Simulation summary

According to r²SCAN on HSE06 geometries, a Cu-for-Si substitution in β-silicon carbide (3C polytype, charge -2, spin 1/2, about C1 symmetry, nucleus: C with 3 Si at 1.81 to 1.83 Å and 1 Cu at 2.02 Å, 2.02 Å from the atom with the most spin) (remark: in a test radical the isotropic part was over 25% off the all-electron value) has a carbon-13 contact hyperfine coupling of 29.1 MHz and a dipolar ¹³C hyperfine coupling constant T (A∥ = a_iso + 2T) of 12.2 MHz.
According to DD-PBE0 on HSE06 geometries, a substitutional B dopant neighboring a substitutional Al dopant in cubic diamond (carbon) (charge -1, spin 1/2, about C3v symmetry, nucleus: C with 4 C at 1.52 to 1.54 Å, 3.68 Å from the atom with the most spin, mean of 3 alike) has a carbon-13 contact hyperfine coupling of 13.5 MHz, a dipolar ¹³C hyperfine coupling constant T (A∥ = a_iso + 2T) of 1.79 MHz and a net spin within the atom's Voronoi cell of 0.013 electrons.